Simulation summary

Ni₂Si (Pnma), vacancy-assisted Fe migration, on Ni's site, paired with a vacancy of Ni, axes b < a < c, rich limits set by the pure elements or spontaneous vacancies, ignoring other compounds
functional: optB86b-vdW on r2SCAN geometries
remark: the same calculation in r2SCAN missed its lab check; diffusion in real samples may be far faster
Ni-rich activation energy for diffusion via equilibrium vacancies: 2.40 eV
Si-rich activation energy for diffusion via equilibrium vacancies: 1.60 eV

VN (P6̄m2), vacancy-assisted Ti migration, on V's site, paired with a vacancy of V, rich limits set by the pure elements or spontaneous vacancies, ignoring other compounds
functional: PBEsol on r2SCAN geometries
remark: the same calculation in r2SCAN missed its lab check; diffusion in real samples may be far faster
V-rich activation energy for diffusion via equilibrium vacancies: 7.16 eV
N-rich activation energy for diffusion via equilibrium vacancies: 4.40 eV

NbC (Fm3̄m), vacancy-assisted Li migration, on Nb's site, paired with a vacancy of Nb, rich limits set by the pure elements or spontaneous vacancies, ignoring other compounds
functional: optB86b-vdW on r2SCAN geometries
remark: the same calculation in r2SCAN missed its lab check; may not be converged with the cell's size; diffusion in real samples may be far faster
Nb-rich activation energy for diffusion via equilibrium vacancies: 8.19 eV
C-rich activation energy for diffusion via equilibrium vacancies: 8.07 eV

Ru₂Al₃ (I4/mmm), vacancy-assisted Fe migration, on Ru's site, paired with a vacancy of Ru, rich limits set by the pure elements or spontaneous vacancies, ignoring other compounds
functional: optB86b-vdW on r2SCAN geometries
remark: the same calculation in r2SCAN missed its lab check; an upper bound; diffusion in real samples may be far faster
Ru-rich activation energy for diffusion via equilibrium vacancies: 5.20 eV
Al-rich activation energy for diffusion via equilibrium vacancies: 3.53 eV

Mo₃Si (Pm3̄n), vacancy-assisted Y migration, on Mo's site, paired with a vacancy of Mo, rich limits set by the pure elements or spontaneous vacancies, ignoring other compounds
functional: DFT-r2SCAN
remark: this method missed its lab check; diffusion in real samples may be far faster
Mo-rich activation energy for diffusion via equilibrium vacancies: 4.97 eV
Si-rich activation energy for diffusion via equilibrium vacancies: 4.52 eV

MoSi2 (I4/mmm), Cd migration by the vacancy mechanism, on Si's site, paired with a vacancy of Si, rich limits set by the pure elements or spontaneous vacancies, ignoring other compounds
functional: PBEsol on r2SCAN geometries
remark: the same calculation in r2SCAN missed its lab check; may not be converged with the cell's size; diffusion in real samples may be far faster
Mo-rich activation energy for diffusion via equilibrium vacancies: 2.53 eV
Si-rich activation energy for diffusion via equilibrium vacancies: 3.44 eV

Ni₂Al₃ (P3̄m1), vacancy-assisted Pd migration, on Ni's site, paired with a vacancy of Ni, rich limits set by the pure elements or spontaneous vacancies, ignoring other compounds
functional: PBEsol on r2SCAN geometries
remark: the same calculation in r2SCAN missed its lab check; the whole cell distorts, so it may depend on the cell's size; diffusion in real samples may be far faster
Ni-rich activation energy for diffusion via equilibrium vacancies: 4.52 eV
Al-rich activation energy for diffusion via equilibrium vacancies: 2.97 eV

Ti₅Si₃ (P6₃/mcm), vacancy-assisted Cd migration, on Ti's site, paired with a vacancy of Ti, rich limits set by the pure elements or spontaneous vacancies, ignoring other compounds
functional: optB86b-vdW on r2SCAN geometries
remark: the same calculation in r2SCAN missed its lab check; an upper bound; diffusion in real samples may be far faster
Ti-rich activation energy for diffusion via equilibrium vacancies: 5.25 eV
Si-rich activation energy for diffusion via equilibrium vacancies: 4.01 eV

ZrB₂ (P6/mmm), vacancy-assisted Na migration, on Zr's site, paired with a vacancy of Zr, rich limits set by the pure elements or spontaneous vacancies, ignoring other compounds
functional: DFT-r2SCAN
remark: this method missed its lab check; may not be converged with the cell's size; a lower, disordered structure isn't counted; diffusion in real samples may be far faster
Zr-rich activation energy for diffusion via equilibrium vacancies: 10.62 eV
B-rich activation energy for diffusion via equilibrium vacancies: 7.42 eV

CuAl₂ (I4/mcm), vacancy-assisted Os migration, on Al's site, paired with a vacancy of Al, rich limits set by the pure elements or spontaneous vacancies, ignoring other compounds
functional: DFT-r2SCAN
remark: this method missed its lab check; diffusion in real samples may be far faster
Cu-rich activation energy for diffusion via equilibrium vacancies: 2.13 eV
Al-rich activation energy for diffusion via equilibrium vacancies: 2.37 eV

Mo₃Al (Pm3̄n), vacancy-assisted Be migration, starting from Be on Mo's site and a vacancy of Mo, whose lowest pair has Be moved to Al's site, rich limits set by the pure elements or spontaneous vacancies, ignoring other compounds
functional: optB86b-vdW on r2SCAN geometries
remark: the same calculation in r2SCAN missed its lab check; an upper bound; diffusion in real samples may be far faster
Mo-rich activation energy for diffusion via equilibrium vacancies: 5.18 eV
Al-rich activation energy for diffusion via equilibrium vacancies: 4.88 eV

ZrC (Fm3̄m), vacancy-assisted Cr migration, on Zr's site, paired with a vacancy of Zr, rich limits set by the pure elements or spontaneous vacancies, ignoring other compounds
functional: PBEsol on r2SCAN geometries
remark: the same calculation in r2SCAN missed its lab check; a lower path may be missing; diffusion in real samples may be far faster
Zr-rich activation energy for diffusion via equilibrium vacancies: 11.02 eV
C-rich activation energy for diffusion via equilibrium vacancies: 10.05 eV

Ti₂CN (I4₁/amd), Va(Ti)-mediated Os(Ti) diffusion, an ordered alloy
functional: RPBE on r2SCAN geometries
remark: the same calculation in r2SCAN missed its lab check; diffusion in real samples may be far faster
diffusion activation energy at the equilibrium vacancy concentration, bulk Ti reference: 8.71 eV

RuTi (Pm3̄m), vacancy-assisted Re migration, on Ru's site, paired with a vacancy of Ru, rich limits set by the pure elements or spontaneous vacancies, ignoring other compounds
functional: PBEsol on r2SCAN geometries
remark: the same calculation in r2SCAN missed its lab check; diffusion in real samples may be far faster
Ru-rich activation energy for diffusion via equilibrium vacancies: 7.17 eV
Ti-rich activation energy for diffusion via equilibrium vacancies: 5.66 eV

WC (P-6m2), Ga migration by the vacancy mechanism, on W's site, paired with a vacancy of W, rich limits set by the pure elements or spontaneous vacancies, ignoring other compounds
functional: PBEsol on r2SCAN geometries
remark: the same calculation in r2SCAN missed its lab check; diffusion in real samples may be far faster
W-rich activation energy for diffusion via equilibrium vacancies: 9.50 eV
C-rich activation energy for diffusion via equilibrium vacancies: 9.00 eV

TiSi (Pnma), Zr migration by the vacancy mechanism, on Ti's site, paired with a vacancy of Ti, axes b < c < a, rich limits set by the pure elements or spontaneous vacancies, ignoring other compounds
functional: PBEsol on r2SCAN geometries
remark: the same calculation in r2SCAN missed its lab check; diffusion in real samples may be far faster
Ti-rich activation energy for diffusion via equilibrium vacancies: 6.92 eV
Si-rich activation energy for diffusion via equilibrium vacancies: 5.21 eV

Cu (Fm3̄m), vacancy-assisted Os migration, on Cu's site, paired with a vacancy of Cu
functional: PBEsol on r2SCAN geometries
remark: the same calculation in r2SCAN missed its lab check on differences between solutes
activation energy for diffusion including vacancy formation, thermal equilibrium vacancies: 2.79 eV
extrinsic diffusion activation energy (fixed vacancy concentration): 1.53 eV

Ta₂AlC (P6₃/mmc), vacancy-assisted Ir migration, on Al's site, paired with a vacancy of Al
functional: PBEsol on r2SCAN geometries
remark: the same calculation in r2SCAN missed its lab check; diffusion in real samples may be far faster
diffusion activation energy at the equilibrium vacancy concentration, bulk Al reference: 3.89 eV

TaC (Fm-3m), Sb migration by the vacancy mechanism, on C's site, paired with a vacancy of C, rich limits set by the pure elements or spontaneous vacancies, ignoring other compounds
functional: optB86b-vdW on r2SCAN geometries
remark: the same calculation in r2SCAN missed its lab check; may not be converged with the cell's size; diffusion in real samples may be far faster
Ta-rich activation energy for diffusion via equilibrium vacancies: 3.43 eV
C-rich activation energy for diffusion via equilibrium vacancies: 4.03 eV

Nb2N (P-31m), Sb migration by the vacancy mechanism, on Nb's site, paired with a vacancy of Nb, rich limits set by the pure elements or spontaneous vacancies, ignoring other compounds
functional: PBEsol on r2SCAN geometries
remark: the same calculation in r2SCAN missed its lab check; diffusion in real samples may be far faster
Nb-rich activation energy for diffusion via equilibrium vacancies: 5.83 eV
N-rich activation energy for diffusion via equilibrium vacancies: 4.23 eV

TiSi2 (Fddd), Bi migration by the vacancy mechanism, on Si's site, paired with a vacancy of Si, axes a < b < c, rich limits set by the pure elements or spontaneous vacancies, ignoring other compounds
functional: PBEsol on r2SCAN geometries
remark: the same calculation in r2SCAN missed its lab check; diffusion in real samples may be far faster
Ti-rich activation energy for diffusion via equilibrium vacancies: 2.42 eV
Si-rich activation energy for diffusion via equilibrium vacancies: 3.43 eV

AuAl₂ (Fm3̄m), vacancy-assisted La migration, on Al's site, paired with a vacancy of Al, rich limits set by the pure elements or spontaneous vacancies, ignoring other compounds
functional: optB86b-vdW on r2SCAN geometries
remark: the same calculation in r2SCAN missed its lab check; an upper bound; diffusion in real samples may be far faster
Au-rich activation energy for diffusion via equilibrium vacancies: 0.55 eV
Al-rich activation energy for diffusion via equilibrium vacancies: 1.21 eV

Mo₂C (Pbcn), vacancy-assisted Bi migration, on Mo's site, paired with a vacancy of Mo, axes a < c < b, rich limits set by the pure elements or spontaneous vacancies, ignoring other compounds
functional: optB86b-vdW on r2SCAN geometries
remark: the same calculation in r2SCAN missed its lab check; diffusion in real samples may be far faster
Mo-rich activation energy for diffusion via equilibrium vacancies: 4.76 eV
C-rich activation energy for diffusion via equilibrium vacancies: 4.48 eV

ScAl (Pm3̄m), vacancy-assisted Ga migration, on Al's site, paired with a vacancy of Al, rich limits set by the pure elements or spontaneous vacancies, ignoring other compounds
functional: RPBE on r2SCAN geometries
remark: the same calculation in r2SCAN missed its lab check; the whole cell distorts, so it may depend on the cell's size; an upper bound; diffusion in real samples may be far faster
Sc-rich activation energy for diffusion via equilibrium vacancies: 2.72 eV
Al-rich activation energy for diffusion via equilibrium vacancies: 3.58 eV